Calculated properties

isotropic Eliashberg theory in r²SCAN run on Nb3Al2C (P4132, #213) finished: superconducting temperature by isotropic Eliashberg theory in r2SCAN, with any correction for spin-orbit coupling = 0.0 K
isotropic Eliashberg theory in r²SCAN run on Sc3Zr5N8 (R-3m, #166) finished: superconducting temperature by isotropic Eliashberg theory in r2SCAN, with any correction for spin-orbit coupling = 6.3 K
isotropic Eliashberg theory in r²SCAN run on MgSc2S3 (P-3m1) finished: superconducting temperature by isotropic Eliashberg theory in r2SCAN, with any correction for spin-orbit coupling = 2.6 K
isotropic Eliashberg theory in r²SCAN run on MoNi5Cu2 (I4/mmm, #139), spin-orbit: if heavy finished: superconducting temperature by isotropic Eliashberg theory in r2SCAN, with any correction for spin-orbit coupling = 0.0 K
isotropic Eliashberg theory in r²SCAN run on V5Ga2C3 (R-3m, #166) finished: superconducting temperature by isotropic Eliashberg theory in r2SCAN, with any correction for spin-orbit coupling = 0.0 K
isotropic Eliashberg theory in r²SCAN run on B2 ruthenium monoaluminide (Pm-3m, #221), spin-orbit: if heavy finished: superconducting temperature by isotropic Eliashberg theory in r2SCAN, with any correction for spin-orbit coupling = 0.2 K
isotropic Eliashberg theory in r²SCAN run on SmAgAs2 (Pnma, #62) finished: superconducting temperature by isotropic Eliashberg theory in r2SCAN, with any correction for spin-orbit coupling = 0.0 K
Eliashberg theory (on r²SCAN's linear response, with PBEsol's spin-orbit correction) run on silver tin diselenide (I41/amd, #141), spin-orbit: if heavy finished: superconducting temperature by isotropic Eliashberg theory in r2SCAN, with any correction for spin-orbit coupling = 2.0 K, superconducting temperature by anisotropic Eliashberg theory in r2SCAN, with any correction for spin-orbit coupling = 2.6 K, electron-phonon coupling λ = 0.625, logarithmic mean energy of the phonons that couple = 10.0 meV, Sommerfeld coefficient γ in r2SCAN, with any correction for spin-orbit coupling = 5.47 mJ/(mol K²), London penetration depth without defects in r2SCAN, with any correction for spin-orbit coupling = 55 nm
isotropic Eliashberg theory in r²SCAN run on GaTi3N2 (P63/mmc, #194) finished: superconducting temperature by isotropic Eliashberg theory in r2SCAN, with any correction for spin-orbit coupling = 5.3 K
isotropic Eliashberg theory in r²SCAN run on ordered Zr0.75Ti0.25N (R-3m, #166) finished: superconducting temperature by isotropic Eliashberg theory in r2SCAN, with any correction for spin-orbit coupling = 13.1 K
isotropic Eliashberg theory in r²SCAN run on YMgGa3 (I-4m2, #119), spin-orbit: if heavy finished: superconducting temperature by isotropic Eliashberg theory in r2SCAN, with any correction for spin-orbit coupling = 3.7 K
isotropic Eliashberg theory in r²SCAN run on Sr2CaRh (Cmcm, #63) finished: superconducting temperature by isotropic Eliashberg theory in r2SCAN, with any correction for spin-orbit coupling = 0.0 K
isotropic Eliashberg theory in r²SCAN run on Sc3MgRh2 (P4/mmm) finished: superconducting temperature by isotropic Eliashberg theory in r2SCAN, with any correction for spin-orbit coupling = 0.0 K
isotropic Eliashberg theory in r²SCAN run on YZrN2 (R-3m, #166), spin-orbit: if heavy finished: superconducting temperature by isotropic Eliashberg theory in r2SCAN, with any correction for spin-orbit coupling = 1.9 K
isotropic Eliashberg theory in r²SCAN run on Ti2CN (R-3m, #166) finished: superconducting temperature by isotropic Eliashberg theory in r2SCAN, with any correction for spin-orbit coupling = 2.0 K
isotropic Eliashberg theory in r²SCAN run on SrCo2In9 (P6/mmm, #191) finished: superconducting temperature by isotropic Eliashberg theory in r2SCAN, with any correction for spin-orbit coupling = 0.0 K
isotropic Eliashberg theory in r²SCAN run on Pd7Ga (Fm-3m, #225) finished: superconducting temperature by isotropic Eliashberg theory in r2SCAN, with any correction for spin-orbit coupling = 0.0 K
isotropic Eliashberg theory in r²SCAN run on Nb5Al2C3 (R-3m, #166) finished: superconducting temperature by isotropic Eliashberg theory in r2SCAN, with any correction for spin-orbit coupling = 0.2 K
isotropic Eliashberg theory in r²SCAN run on TiNi3Al2 (P-3m1, #164) finished: superconducting temperature by isotropic Eliashberg theory in r2SCAN, with any correction for spin-orbit coupling = 0.5 K
isotropic Eliashberg theory in r²SCAN run on Sc2SiSe (Cmcm, #63) finished: superconducting temperature by isotropic Eliashberg theory in r2SCAN, with any correction for spin-orbit coupling = 0.0 K
isotropic Eliashberg theory in r²SCAN run on Nb2Ru3Cd (P4/mmm) finished: superconducting temperature by isotropic Eliashberg theory in r2SCAN, with any correction for spin-orbit coupling = 0.0 K
isotropic Eliashberg theory in r²SCAN run on Ti4CN3 (R-3m, #166) finished: superconducting temperature by isotropic Eliashberg theory in r2SCAN, with any correction for spin-orbit coupling = 5.9 K
isotropic Eliashberg theory in r²SCAN run on Mg4Al3 (P6/mmm, #191) finished: superconducting temperature by isotropic Eliashberg theory in r2SCAN, with any correction for spin-orbit coupling = 1.7 K
isotropic Eliashberg theory in r²SCAN run on Zr3C2S (P63/mmc, #194) finished: superconducting temperature by isotropic Eliashberg theory in r2SCAN, with any correction for spin-orbit coupling = 0.0 K
isotropic Eliashberg theory in r²SCAN run on NiRu3Al4 (Pmmm, #47) finished: superconducting temperature by isotropic Eliashberg theory in r2SCAN, with any correction for spin-orbit coupling = 0.0 K
isotropic Eliashberg theory in r²SCAN run on NdCu4Be (P-6m2) finished: superconducting temperature by isotropic Eliashberg theory in r2SCAN, with any correction for spin-orbit coupling = 1.8 K
isotropic Eliashberg theory in r²SCAN run on MgTi3N (Pm-3m, #221) finished: superconducting temperature by isotropic Eliashberg theory in r2SCAN, with any correction for spin-orbit coupling = 0.1 K
isotropic Eliashberg theory in r²SCAN run on V3N2 (R-3c) finished: superconducting temperature by isotropic Eliashberg theory in r2SCAN, with any correction for spin-orbit coupling = 9.7 K
isotropic Eliashberg theory in r²SCAN run on ScZr4N4 (I4/m) finished: superconducting temperature by isotropic Eliashberg theory in r2SCAN, with any correction for spin-orbit coupling = 10.4 K
isotropic Eliashberg theory in r²SCAN run on Nb4CoSi (P4/mcc, #124) finished: superconducting temperature by isotropic Eliashberg theory in r2SCAN, with any correction for spin-orbit coupling = 6.2 K
isotropic Eliashberg theory in r²SCAN run on Sc2O (I41/amd, #141) finished: superconducting temperature by isotropic Eliashberg theory in r2SCAN, with any correction for spin-orbit coupling = 0.0 K
isotropic Eliashberg theory in r²SCAN run on Ti5NbC5 (Cm, #8), spin-orbit: if heavy finished: superconducting temperature by isotropic Eliashberg theory in r2SCAN, with any correction for spin-orbit coupling = 0.0 K